Calculated properties

compound  symmetry  case  theory  result
WTiCN  P-3m1  +0.75% biaxial strain in the (0001) plane  PBE  density of states at the Fermi level 0.683 states/eV per atom
TeSe  I4/mmm  -  PET-MAD-S 1.6 (machine-learned potential)  cell volume per atom 27.3 Å³ per atom
Mn4O3S3  R32  +3% biaxial strain in the (0001) plane, other dimensions held  r2SCAN  largest local spin magnetic moment μ_spin 4.376 μ_B
Tl2FeGeTe4  I-42m  -  PET-OMat-S (machine-learned potential)  cell volume per atom 32.3 Å³ per atom